{"compound": "a Si vacancy with added H near the interface of nitrided SiO2 on 4H-SiC(11-20)", "system": "2.2 Å into the 4H-SiC from interface 1", "method": "TASK", "remark": "one site in one model; a metastable level in HSE06; the passivant doesn't stay bonded at the defect; the defect moves or rebonds away from this site; includes a wider rearrangement of the stack; its depth differs with its charge; the same calculation in HSE06 missed its lab check", "thermodynamic charge-state transition energy (+2/+1) measured from the valence band top of 4H-SiC [eV]": 0.89}
{"compound": "a Si vacancy near the interface of Al2O3 on 4H-SiC(0001)", "system": "0.8 Å into the 4H-SiC from interface 1, the Si face, (0001), of 4H-SiC against Al2O3, at a site bonded to 3 C + 1 O", "method": "r2SCAN", "remark": "one site in one model; a metastable level in HSE06; the defect moves or rebonds away from this site; includes a wider rearrangement of the stack; not converged with the cell's size; the same calculation in HSE06 missed its lab check", "thermodynamic charge-state transition energy (-2/-3) measured from the valence band top of 4H-SiC [eV]": 0.48}